{"formula": "orthorhombic Sr4Ga3Ge", "sg": "Pmm2", "case": "point defect Ga_Ge^0, 32 atoms per supercell", "xc": "r2SCAN meta-GGA", "electronic density of states near the Fermi level (within about 0.4 eV) [states/eV per atom]": 0.645}
{"formula": "tetragonal CaFeIrP2", "sg": "I-4m2", "case": "point defect P_Fe^0, 25 atoms per supercell", "xc": "DFT-LDA", "electronic density of states near the Fermi level (within about 0.4 eV) [states/eV per atom]": 0.508}
{"formula": "hexagonal Mg4Ir2GeSi", "sg": "P-6m2", "xc": "rev-vdW-DF2", "electronic density of states near the Fermi level (within about 0.4 eV) [states/eV per atom]": 0.254}
{"formula": "trigonal NaCu4S4", "sg": "P-3m1", "xc": "SCAN", "electronic density of states near the Fermi level (within about 0.4 eV) [states/eV per atom]": 0.256}
{"formula": "Au2Cu3InSn6", "sg": "P-3m1", "case": "neutral Cu-on-Sn antisite (site 1 of 3), 36-atom cell", "xc": "r2SCAN meta-GGA", "electronic density of states near the Fermi level (within about 0.4 eV) [states/eV per atom]": 0.366}
{"formula": "orthorhombic MnFeGa12", "sg": "Amm2", "case": "point defect Zn_Ga (next to 1 Fe and 10 Ga), substitution level 1/24", "xc": "AM05", "remark": "doubtful: the cells may differ in a second way, such as a distortion that only some of them made, so their differences needn't come from the stated change", "electronic density of states near the Fermi level (within about 0.4 eV) [states/eV per atom]": 0.346}
{"formula": "Ag5In3", "sg": "Cmmm", "case": "Al substituting for In (next to 8 Ag and 4 In), 1 in 12", "xc": "DFT (PBEsol)", "electronic density of states near the Fermi level (within about 0.4 eV) [states/eV per atom]": 0.303}
{"formula": "cubic MoCu3Se4", "sg": "P-43m", "case": "point defect Cl_Se, substitution level 1/16", "xc": "HSE06 hybrid DFT", "electronic density of states near the Fermi level (within about 0.4 eV) [states/eV per atom]": 0.514}
{"formula": "hexagonal Ta4VN5", "sg": "P-6m2", "case": "point defect O_i^0, 40 atoms per supercell", "xc": "DFT (PBEsol)", "electronic density of states near the Fermi level (within about 0.4 eV) [states/eV per atom]": 0.136}
{"formula": "hexagonal Ti5Si3", "case": "point defect Pb_Ti (8-fold site), substitution level 1/30", "xc": "r2SCAN meta-GGA", "electronic density of states near the Fermi level (within about 0.4 eV) [states/eV per atom]": 0.674}
{"formula": "L12 TiPt3", "sg": "Pm-3m", "case": "point defect Ge_Pt, substitution level 1/24", "xc": "BEEF-vdW", "electronic density of states near the Fermi level (within about 0.4 eV) [states/eV per atom]": 0.988}
{"formula": "Np3Se4", "sg": "I-43d", "case": "P substituting for Se, 6.25% P", "xc": "DFT (PBEsol)", "electronic density of states near the Fermi level (within about 0.4 eV) [states/eV per atom]": 2.540, "spin polarization near the Fermi level [%]": 95.98, "net μ_spin per cell [μ_B]": 50.96, "highest spin magnetic moment among all atomic sites [μ_B]": 3.734}